Within DFT-HSE06, a vacancy of Si in 4H-SiC (P63mc) (on the quasi-cubic site of Si, net spin 3 μB at charge -1 and 2 μB at charge -2, in a metastable form at charge -1) is found to have a configuration coordinate displacement ΔQ for the -1/-2 transition of 0.72 amu^½ Å and a largest atom displacement on changing charge state, -1/-2 of 0.05 Å.

Rh_Hf in monoclinic hafnia (P21/c, no. 14) (net spin moment: 3 μB for charge +2, 2 μB for charge +1) was studied in HISS (remark: the same atoms are lower as another defect; the spin is unsure), where its configuration coordinate displacement ΔQ for the +2/+1 transition equals 3.24 amu^½ Å and its largest atom displacement on changing charge state, +2/+1 equals 0.14 Å.

Within DFT-HSE06, a P_Si-V_O pair in quartz (silicon dioxide) (P3221, no. 154) (total magnetic moment 1 μB for q = +2 and 0 μB for q = +1, metastable configuration at q = +1) is found to have a configuration coordinate displacement ΔQ for the +2/+1 transition of 2.31 amu^½ Å and a largest atom displacement on changing charge state, +2/+1 of 0.31 Å.

A S_Si-V_Si pair in diamond cubic silicon (net spin moment: 0 μB for charge 0, 1 μB for charge -1) was studied in DD-r²SCAN (remark: the spin is unsure), where its configuration coordinate displacement ΔQ for the 0/-1 transition equals 3.56 amu^½ Å and its largest atom displacement on changing charge state, 0/-1 equals 0.37 Å.

Within DFT-HSE06, V_O near the orthorhombic Hf0.5Zr0.5O2(100)/amorphous SiO2 interface (5.7 Å into orthorhombic Hf0.5Zr0.5O2 from interface 2, site bonded to 2 Hf + 1 Zr) (remark: one site in one model; the defect moves or rebonds away from this site; this method missed its lab check; includes rebonding) is found to have a configuration coordinate displacement ΔQ for the +2/0 transition of 13.6 amu^½ Å.

Ge_N in wurtzite gallium(III) nitride (P63mc, no. 186) (total magnetic moment 1 μB for q = +4 and 2 μB for q = +3, metastable configuration at q = +4) was studied in DD-r²SCAN (remark: it has rearranged away from the named sites; one charge is never the lowest (negative U); the same atoms are lower as another defect; the spin is unsure), where its configuration coordinate displacement ΔQ for the +4/+3 transition equals 7.09 amu^½ Å and its largest atom displacement on changing charge state, +4/+3 equals 0.71 Å.

Within DFT-r2SCAN, a Sb_Si-H_i pair in zinc-blende Si0.5Ge0.5 (F-43m, no. 216) (ordered alloy, total magnetic moment 0 μB for q = +2 and 1 μB for q = +1, metastable configuration for q = +1) (remark: one charge is never the lowest (negative U); the pair isn't bound at some charges) is found to have a configuration coordinate displacement ΔQ for the +2/+1 transition of 1.08 amu^½ Å and a largest atom displacement on changing charge state, +2/+1 of 0.09 Å.

O vacancy close to the Si(001)/HfSiO4 interface (depth 5.7 Å in a-HfSiO4 from interface 2, the lower face of Si(001), with 2 Si nearest neighbours) was studied in DFT-HSE06 (remark: one site in one model; one charge is only metastable; this method missed its lab check; includes rebonding), where its configuration coordinate displacement ΔQ for the +1/0 transition equals 13.6 amu^½ Å.

A vacancy of N next to a vacancy of Si in beta-Si3N4 (P63/m) (on the N site with 3 Si neighbours at a mean 1.73 Å, net spin 0 μB at charge -1 and 1 μB at charge -2, in a metastable form at charge -1) was studied in DFT-HSE06 (remark: a lower electronic state was found; one charge is never the lowest (negative U)), where its configuration coordinate displacement ΔQ for the -1/-2 transition equals 0.73 amu^½ Å and its largest atom displacement on changing charge state, -1/-2 equals 0.09 Å.

Within DFT-HSE06, a Zn_Ga-V_O pair in monoclinic IGZO (InGaZnO4) (P2/m, no. 10) (cation-ordered structure, O site coordinated by 2 Ga + 2 Zn (mean distance 1.99 Å), total magnetic moment 1 μB for q = 0 and 0 μB for q = -1) (remark: one charge is never the lowest (negative U)) is found to have a configuration coordinate displacement ΔQ for the 0/-1 transition of 4.59 amu^½ Å and a largest atom displacement on changing charge state, 0/-1 of 0.29 Å.

Within HISS, V_Ga in β-gallium(III) oxide (C2/m, no. 12) (Ga sublattice position coordinated by 4 O atoms, mean separation 1.84 Å, total spin magnetization 2 μB (charge state -1), 1 μB (charge state -2), metastable state of the -1 defect) (remark: one charge is never the lowest (negative U)) is found to have a configuration coordinate displacement ΔQ for the -1/-2 transition of 2.64 amu^½ Å and a largest atom displacement on changing charge state, -1/-2 of 0.15 Å.

Si_N in wurtzite aluminum nitride (P63mc, no. 186) (net spin moment: 2 μB for charge +3, 3 μB for charge +2) was studied in DD-r²SCAN (remark: one charge is never the lowest (negative U); the spin is unsure), where its configuration coordinate displacement ΔQ for the +3/+2 transition equals 5.69 amu^½ Å and its largest atom displacement on changing charge state, +3/+2 equals 0.69 Å.

Within DFT-HSE06, interstitial O near the interface of amorphous Al2O3 on amorphous InGa3Zn2O8 (1.2 Å into the amorphous Al2O3 from interface 2, bonded to 1 Ga + 1 O + 1 Zn at charge +2, bonded to 2 Al + 1 Zn at charge -2) (remark: one site in one model; a metastable level; the glass itself may hold the carrier; not converged with the cell's size; this method missed its lab check; includes rebonding) is found to have a configuration coordinate displacement ΔQ for the 0/-1 transition of 14.7 amu^½ Å.

Within DD-r²SCAN, Os on Al's site in alpha-Al2O3 (R-3c) (net spin 2 μB at charge +1 and 1 μB at charge 0) is found to have a configuration coordinate displacement ΔQ for the +1/0 transition of 0.99 amu^½ Å and a largest atom displacement on changing charge state, +1/0 of 0.10 Å.

interstitial O near the interface of amorphous HfO2 on amorphous InGaZn4O7 (2.8 Å into the amorphous InGaZn4O7 from interface 1, bonded to 1 In + 1 O + 1 Zn at charge +1, bonded to 1 Ga + 3 Zn at charge -2) was studied in DFT-HSE06 (remark: one site in one model; a metastable level; the glass itself may hold the carrier; the defect moves or rebonds away from this site; its depth differs with its charge; this method missed its lab check; includes rebonding), where its configuration coordinate displacement ΔQ for the 0/-1 transition equals 22.2 amu^½ Å.